According to r2SCAN and HSE06, Cu4O(PO4)2 (P-1) has an electronic contribution to the dielectric constant of 3.37, a refractive index (RI) of 1.84, a birefringence of 0.116, a normal-incidence reflectivity from ε_∞ of 0.087, an electronic part of the polarisability (α_el) of 17.9 Å³ per formula unit and an ω_LO,max of 1178 cm-1.
According to r2SCAN+rVV10, inverse perovskite Ba3GeO (Pnma) (calculated at 300 K) has a 3rd-order/2nd-order force ratio in percent for thermal displacements with classical statistics of 20, a four-phonon percentage of the total scattering rate of heat-carrying phonons of 11 and a coherences' conductivity κ_C as a percentage of total lattice thermal conductivity of 20.